formula & space group & system & experimental value & functional & remark & result \\
\hline
NiFe & - & (101) film, thickness ≈ 10 Å, indexed as {111} in the underlying cubic cell, Ru substituted for the outermost Fe & - & PBEsol & - & E$_{vac}$ − E$_{F}$ 5.33 eV \\
TaMoN2 & P-3m1 & (10-10) surface, 5.0 Å film & - & optB88-vdW & - & E$_{vac}$ − E$_{F}$ 4.83 eV \\
V2O5 & Pnma & Cl substituting for O (site 2 of 4), 1 in 20 & - & PBE & doubtful & maximum site-projected spin moment 0.780 μB \\
Hf3C2N & Immm & - & - & PBE & - & near-Fermi-level density of states (DOS, window half-width ≈ 0.4 eV) 0.182 states/eV per atom; polarization-averaged intraband plasma energy 5.701 eV; orientation-averaged ρλ product 13.57 10⁻¹⁶ Ω m²; energy of mixing ΔE$_{mix}$ (reference states: HfN and HfC, both in space group Fm$\bar{3}$m) -67.29 meV per atom \\
Cd$_{2}$SeTe & P3m1 & (11$\bar{2}$0) surface, thickness t = 6.7 Å & - & PBE & - & electron affinity χ 3.56 eV \\
GeSi$_{3}$C$_{3}$Sn & Cm & - & - & LDA & - & near-Fermi-level density of states (DOS, window half-width ≈ 0.4 eV) 0.094 states/eV per atom \\
Mg$_{2}$SnGeO$_{6}$ & R3 & neutral germanium self-interstitial, calculated in a cell of 40 atoms & - & PBE & - & maximum host-atom displacement 0.688 Å \\
AuZnGa & P31m & - & - & optB88-vdW & - & near-Fermi-level density of states (DOS, window half-width ≈ 0.4 eV) 0.287 states/eV per atom \\
O3-NaTiO2 & R-3m & neutral Ti-on-Na antisite, 28-atom cell, from the pure elements & - & r2SCAN & doubtful: it includes the strain energy of another functional's geometry & formation energy E$_{f}$ 1.43 eV \\
hcp aluminum & - & (0001) surface, thickness t = 4.7 Å & Al (Fm-3m): mean surface energy 0.98 J/m² & PBEsol & doubtful: it includes the strain energy of another functional's geometry & surface energy 0.90 J/m² \\
NaLiTaNbO$_{6}$ & C2 & - & - & MACE-MPA-0 (machine-learned potential) & - & atomic volume 13.5 Å3/atom \\
GaAlInB5N8 & Pm & - & - & LDA & doubtful: it includes the strain energy of another functional's geometry & ΔH$_{f}$ -0.85 eV atom⁻¹ \\